{"formula": "NiZnAl₄ (110) surface", "sg": "No. 141", "case": "10.2 Å film", "xc": "r²SCAN", "mean distance to the closest neighbouring atom [Å]": 2.428, "slab thickness d between the centres of the outermost atoms [Å]": 8.516, "minimum atomic pair distance r_min [Å]": 2.372}